Computed values

gaseous GeCl3(dmp)⁺, doublet, cation of: trichloro(3-dimethylaminopropyl)germane by ωB97X-D3(BJ) => C-Ge-N angle 63 degrees, smallest Cl-Ge-Cl angle 106 degrees, largest Cl-Ge-Cl angle 110 degrees, smallest Cl-Ge-N angle 63 degrees, largest Cl-Ge-N angle 163 degrees